First-principles data

1. tetragonal Sr2RuCrO6 (I4/m): r²SCAN net moment 0.00 μB/atom
2. La2NiTiO6 (Fm-3m): LDA net moment 0.20 μB/atom
3. monoclinic TiV3O8 (C2/m), under +1.5% shear between [100] and [010]: HSE03 net moment 0.25 μB/atom
4. zircon-type lutetium orthovanadate: PBE+U net moment 0.00 μB/atom
5. tetragonal Ca2TiMnO6 (P4/mmm): r²SCAN (remark: not the ground state) net moment 0.30 μB/atom
6. orthorhombic PVO4 (Cmmm): PBE+U net moment 0.00 μB/atom
7. orthorhombic CdFeOTe (Cmmm): PBEsol net moment 0.00 μB/atom
8. orthorhombic WRuIrCo (Pmmm), using the NbRuIrCo cell parameters: RPBE net moment 0.00 μB/atom
9. orthorhombic Fe2PSe5 (Imma): r²SCAN (remark: doubtful: the cell isn't fully relaxed) net moment 0.00 μB/atom
10. trigonal MnPtTe2 (P-3m1): PBE net moment 0.92 μB/atom
11. FeCo7 (Fmmm), -2% biaxial strain in the (010) plane: PBE net moment 1.75 μB/atom
12. hexagonal CoCuIn (P63/mmc): PW91 net moment 0.36 μB/atom
13. cubic LuDyFe4 (F-43m): PBEsol net moment 0.12 μB/atom
14. AuCr2GaO4 (C2/m): PBEsol (remark: not the ground state) net moment 0.71 μB/atom
15. beta-erbium dihydride: WC (remark: doubtful: the run may have ended in a false, metastable or unconverged electronic or spin state) net moment 0.82 μB/atom
16. alpha′-CoFe, biaxially strained by -1.2% in the (001) plane: PBEsol net moment 2.22 μB/atom; vs experimental value: unstrained CoFe (CsCl type (B2), Pm-3m): saturation moment per atom = 2.35 μB (atomically ordered)
17. tetragonal LiVNbO4 (P4322): r²SCAN (remark: not the ground state) net moment 0.43 μB/atom
18. trigonal W2V2Se3Te5 (P3m1), FM spin arrangement: PBE net moment 0.14 μB/atom
19. monoclinic AgCuCr2O4 (C2/m): WC+U net moment 0.75 μB/atom
20. orthorhombic sodium iron trifluoride (NaFeF3) (Cmcm): PBE+U net moment 0.00 μB/atom
21. rhombohedral InCo3BiS2 (R-3m), biaxially strained by -1.5% in the (0001) plane: PBE net moment 0.13 μB/atom
22. RbNaCuBr4 (I-4m2): PBEsol (remark: doubtful) net moment 0.06 μB/atom
23. MnZn3 (P4/mmm), -0.8% biaxial strain in the (001) plane: PBEsol net moment 0.00 μB/atom
24. orthorhombic Rb5FeO4 (Pmn21): PBE+U net moment 0.00 μB/atom